Computed values

Calculations on the Ti2NbSiC4 (11-20) surface [P3m1, no. 156] (8.1 Å thick) with optB88-vdW (remark: doubtful: it includes the strain energy of another functional's geometry) yield a surface energy per unit area of 2.04 J/m².
With OFR2, we obtain for the (100) surface of Pd8Cu3 [C2/m] (8.3 Å film) (remark: doubtful: it includes the strain energy of another functional's geometry) a surface energy per unit area of 1.92 J/m².
With OFR2, we obtain for the GaMg3 (11-20) surface [P-6m2, no. 187] (7.9 Å thick) (remark: doubtful: it includes the strain energy of another functional's geometry) a surface energy per unit area of 0.71 J/m².
With DFT-HSE06, we obtain for the Al5In (1 1 0) surface [P4/mmm, no. 123] (10.4 Å thick) (remark: doubtful: it includes the strain energy of another functional's geometry) a surface energy per unit area of 0.66 J/m².
Calculations on the CaGeO3 (0 0 1) surface [C2/c, no. 15] (8.0 Å thick) with rigid-ion Morse (force field) yield a surface energy per unit area of 1.39 J/m².
With DFT-PBEsol, we obtain for the (010) surface of Pd3Ag4 [Immm] (5.9 Å film) a surface energy per unit area of 1.50 J/m².
With r2SCAN+SOC, we obtain for the Zr2S3 (0 1 0) surface [C2/m, no. 12] (5.4 Å thick) (remark: doubtful: it includes the strain energy of another functional's geometry) a surface energy per unit area of 0.68 J/m².
Calculations on the anticotunnite Li2O (0 1 0) surface (6.2 Å thick) with DFT-HSE06 yield a surface energy per unit area of 0.78 J/m².
With DFT (LDA), we obtain for the (100) surface of Ag3Cu4 [I4/mmm] (4.2 Å film) (remark: doubtful: it includes the strain energy of another functional's geometry) a surface energy per unit area of 1.90 J/m².
Calculations on the CdTe (0 1 0) surface [Pbca, no. 61] (13.8 Å thick) with HISS+SOC (remark: doubtful: it includes the strain energy of another functional's geometry) yield a surface energy per unit area of 0.18 J/m².
With DFT-r2SCAN, we obtain for the AlGa2InO6 (0 0 1) surface [C2/c, no. 15] (7.8 Å thick) a surface energy per unit area of 1.46 J/m².
Calculations on the (11-20) surface of BeCdSSe [P3m1] (13.3 Å film) with DFT-HSE06 yield a surface energy per unit area of -0.11 J/m².